At the DFT (PBEsol) level, Nb at the coincidence-lattice interface between Cu(111) and Si-terminated 3C-SiC(111) (one solute atom per 0.72 nm², with SiC strained -1.4% and -1.4% to fit a 13:9 surface-cell match at 13.9° rotation) (remark: not checked against measurements; an idealized interface, with no sites tried inside the SiC) shows a minimum segregation energy over all sites, relative to a substitutional site in bulk Cu (negative if bound) of -1.18 eV.

At the r2SCAN meta-GGA level, Br-doped CdTe (F-43m, 2.3×10²⁰ cm⁻³, 1.56% of Te sites substituted) (periodic dopant array, charge state q = 0, cell fixed to the undoped r2SCAN+rVV10 lattice, no SOC) (remark: not checked against measurements) shows a number of delocalised electrons contributed per dopant of 1.

According to r²SCAN+rVV10 on rev-vdW-DF2 geometries, an ordered monolayer of the amine C10H6F17N (R-NH2 → RNH2*, R = 1H,1H,2H,2H-perfluorodecyl) on clean Ir(111) (Γ = 3.14 molecules nm⁻², 2/cell) (remark: this kind of calculation missed its lab check; such changes were mostly too negative) has a coating-induced work function change of -1.71 eV.

According to r²SCAN molecular dynamics, the recoil ejection of HfF from the surface of clean amorphous HfO₂ after addition of HF at 0.8 nm⁻² (one trajectory at 0 K in a 1.19 nm² cell, HfF recoiling as a unit along the outward normal with 27.29 eV, with 5 Hf-O bonds to the surface and Hf 2.00 Å under the highest atom, departing fragment: kicked atoms with clinging ligands, less any broken away) (remark: a learned potential made the glass) has an E_⊥ of the departing fragment at 10.3 fs of 25.82 eV, an E_⊥ of the departing fragment at 20.8 fs of 22.59 eV, an E_⊥ of the departing fragment at 31.3 fs of 18.93 eV, an E_⊥ of the departing fragment at 44.8 fs of 14.48 eV, an E_⊥ of the departing fragment at 58.3 fs of 11.46 eV and an E_⊥ of the departing fragment at 73.3 fs of 9.08 eV.

At the RPBE//r²SCAN+rVV10 level, the reaction CaCl2* + TMEDA(g) → CaCl2(TMEDA)* (TMEDA = tetramethylethylenediamine) at a top Ca atom (originally bonded to 5 O) on CaO(100) at zero adsorbate coverage (1.37 nm² supercell) (remark: not checked against measurements; a state may be metastable) shows a ligand-uptake reaction energy of 0.38 eV.

At the ωB97M-V/SMD//B3LYP-D4 level, acid hydrolysis of the Si–O bond in SiF₃-OGa(OH)₂(H₂O) (gallium silicate cluster model) with H₃O⁺ in aqueous solution (associative attack at 1 molar etchant, with 3 more water molecules included explicitly) (remark: this method missed its lab check; includes the metal's uptake of water; the metal may hold too few waters; forms with a further bridge, which can be much lower, were left out) shows an electronic energy change on forming the reactant complex from the isolated reactants of -96.2 kJ mol⁻¹, an electronic energy change from the separated reactants to the first transition state (forming the Si-O bond) of -73.4 kJ mol⁻¹, a ΔE_elec of the first intermediate (adduct) vs. separated reactants of -81.0 kJ mol⁻¹, a second-step (H transfer) transition-state electronic energy relative to the reactants at infinite separation of -76.1 kJ mol⁻¹, an electronic energy ΔE of intermediate 2 (adduct) referenced to the free reactants of -107.1 kJ mol⁻¹ and a ΔE‡ of TS3 for 2 H transfers, measured from the separated reactants of -71.4 kJ mol⁻¹.

At the PBEsol on HSE06 geometries level, a sulfur-for-oxygen substitution in ordered Hf₀.₅Zr₀.₅O₂ [#7] (polar orthorhombic phase, Hf and Zr in alternate (001) planes, charge -1, spin 1/2, on the O site with 1 Hf and 2 Zr at a mean 2.11 Å, about C1 symmetry, nucleus: Zr with 7 O at 2.09 to 2.22 Å, 3.19 Å from the atom with the most spin) shows a local spin population from Voronoi analysis of 0.174 electrons.

At the r2SCAN meta-GGA level, an In atom (bonded to 5 O; 3.41 Å from the defect) at an O vacancy with one H 4.1 Å away (charge +1; as H on metal; the missing O was bonded to 2 Ga and 1 Zn; the metals nearest to the vacant site are Zn at 2.0 Å, Ga at 2.5 Å, Ga at 3.3 Å, In at 3.6 Å and In at 3.7 Å) in low-density a-InGaZnO₄ model with ρ = 4.75 g·cm⁻³ (remark: such values missed their lab check, which had only other elements; a learned potential made the glass; includes a lasting rearrangement of the glass) shows an indium-115 quadrupolar coupling C_Q of 256 MHz and an asymmetry parameter of the nuclear quadrupole interaction of 0.47.

According to r²SCAN+rVV10, Zn_6/ZnO(10-10) (wurtzite, bare surface) (lowest-energy structure found, unreacted with the surface) (remark: this method missed its lab check; a larger cell may hold a lower, longer shape) has a binding energy per atom relative to isolated adatoms (positive = bound) of 0.12 eV, a single-atom removal energy, referenced to an isolated adatom on the surface of 0.12 eV, a formation energy per metal atom (reference: bulk metal) of 0.48 eV, a mean adsorption energy per atom relative to free atoms (positive = exothermic) of 1.21 eV, a splitting energy into 4-atom + 2-atom adsorbed clusters of 0.60 eV and a splitting energy into 3-atom + 3-atom adsorbed clusters of 1.04 eV.

According to r²SCAN molecular dynamics, one impact of a neutral 35 eV Ar atom on initially bare Si(100), with buckled dimers (p(2×2)), after adding 10.2 Cl per nm² (incident along the normal, aimed at a point 0.1 Å from the highest Si atom, on a line that passes 1.85 Å from Cl 1.0 Å above the top and 0.10 Å from Si at the top, slab at 0 K) (remark: not checked against measurements; one trajectory, not a mean) has a rotational and vibrational kinetic energy of the SiCl2 ejected from the front (as it comes clear) of 0.61 eV.

At the HSE06 on r²SCAN geometries level, an O atom (bonded to 1 Ga and 2 Zn at 1.80 to 1.91 Å) in non-crystalline Ga-Zn oxide of metal composition Ga:Zn = 1:2 (defect-free quenched configuration #5) (remark: such values missed their lab check; a learned potential made the glass; the sign means little, as η is near 1) shows an electric quadrupole coupling constant C_Q of the O-17 nucleus of 5.46 MHz.

According to r2SCAN meta-GGA, Ru on Al's site in AuAl2 [Fm-3m] (rich limits set by the pure elements or spontaneous vacancies, ignoring other compounds) (remark: not checked against measurements) has a Ru impurity formation energy in the Au-rich limit, referenced to bulk Ru of 1.48 eV and a Ru impurity formation energy in the Al-rich limit, referenced to bulk Ru of 2.20 eV.

At the transition-state theory on r²SCAN+rVV10 with PBEsol's prefactor level, a Ru(0001) B step with a triangular microfacet, Ni at every third edge position and a single Ru adatom at it (remark: this method missed its lab check on barriers; the program warned about an electronic state; functionals disagree on its spin; the slab's magnetism may be an artefact; the added element's arrangement is assumed) shows a per-path rate constant for adatom hopping on the terrace at 25 °C of 350 s⁻¹, a per-path rate constant for adatom hopping on the terrace at 100 °C of 35000 s⁻¹, a per-path rate constant for adatom hopping on the terrace at 250 °C of 6.9e+06 s⁻¹ and a per-path rate constant for adatom hopping on the terrace at 400 °C of 1.3e+08 s⁻¹.

At the HSE06 hybrid DFT level, an O vacancy near the interface of Al2SiO5 on GaN(0001) (4.0 Å into the amorphous Al2SiO5 from interface 1, the Ga face, (0001), of GaN against Al2SiO5, at a site bonded to 2 Al + 1 Si) (remark: one site in one model; a nearby site is lower; a lower state of another sort isn't counted; includes a wider rearrangement of the stack; a lower structure may be missing; this method missed its lab check) shows a defect effective U parameter centered on charge state +1 of -1.28 eV.

According to r²SCAN on HSE06 geometries, the titanium-fluorine pair (Ti(Hf)–F(O)) in HfSiO₄ [#141] (charge 0, spin 1/2, about Cs symmetry, nucleus: O with 1 Si at 1.62 Å, 1 Ti at 2.01 Å and 1 Hf at 2.21 Å, 2.01 Å from the atom with the most spin) (remark: in a test radical the isotropic part was over 25% off the all-electron value) has a ¹⁷O Fermi contact term of 3.57 MHz and an anisotropic ¹⁷O hyperfine coupling constant b (A∥ = a + 2b) of -1.53 MHz.

At the collision theory for hard spheres 5 Å across level, the ligand redistribution RuH₂(O)F₂(g) + AlH₃(g) → RuH₃(O)F(g) + AlH₂F(g) (remark: not checked against measurements; no saddle was found, and the real rate may be far lower; the pair may lose H2 instead; one step's saddle wasn't found in DFT) shows a log10 of an upper limit on the rate constant (cm³ molecule⁻¹ s⁻¹) at 100 °C in the high-pressure limit of -9.4, a log10 of an upper limit on the rate constant (cm³ molecule⁻¹ s⁻¹) at 200 °C in the high-pressure limit of -9.3, a log10 of an upper limit on the rate constant (cm³ molecule⁻¹ s⁻¹) at 300 °C in the high-pressure limit of -9.3 and a log10 of an upper limit on the rate constant (cm³ molecule⁻¹ s⁻¹) at 400 °C in the high-pressure limit of -9.2.